Within r²SCAN+D3(BJ), In2NI (R3m) (remark: doubtful: it includes the strain energy of another functional's geometry) is found to have a heat of formation of -0.01 eV atom⁻¹.
HoFe2SiC (Cmcm) was studied in DFT-PBE, where its V/N equals 13.1 Å³ per atom.